Computed values

TiSiC$_{2}$ in P3m1, -0.75% (0001) biaxial strain | PBEsol | reciprocal of the direction-averaged inverse hole effective mass 0.348 m0 | strain energy E$_{s}$ 1.202 meV per atom | average in-plane normal stress (+ tensile, − compressive) -2.220 GPa
SrAl2ZrO6 in I-42m | mBJ | reciprocal of the direction-averaged inverse hole effective mass 1.152 m0
Sn$_{2}$CO$_{6}$ in C222 | PBE (remark: doubtful) | reciprocal of the direction-averaged inverse hole effective mass 5.139 m0
InF$_{3}$ in Pm$\bar{3}$m | PBE (remark: doubtful) | reciprocal of the direction-averaged inverse hole effective mass 3.160 m0
AlB$_{5}$P$_{6}$ in Cm, uniaxial strain ∥ [100]: -0.8% | PBE | reciprocal of the direction-averaged inverse hole effective mass 0.304 m0 | strain energy E$_{s}$ 0.771 meV per atom | uniaxial stress σ (positive in tension) -2.287 GPa
ordered NaAl$_{0.5}$In$_{0.5}$Si$_{2}$O$_{6}$ in C2, +1.2% (001) biaxial strain | mBJ | reciprocal of the direction-averaged inverse hole effective mass 3.889 m0
Mg3CdO4 in Pm-3m, -1% biaxial strain in the (111) plane | PBE (remark: doubtful) | reciprocal of the direction-averaged inverse hole effective mass 0.730 m0
cubic AgRb$_{2}$SbCl$_{6}$, +1.2% (111) biaxial strain | PBEsol | reciprocal of the direction-averaged inverse hole effective mass 0.354 m0 | strain energy E$_{s}$ 0.578 meV per atom | average in-plane normal stress (+ tensile, − compressive) 0.380 GPa